Crystal  Space group  Functional  Lowest zone-centre optic mode frequency (negative when imaginary) [cm-1]
LaCuSe2  R-3m  LDA  54.50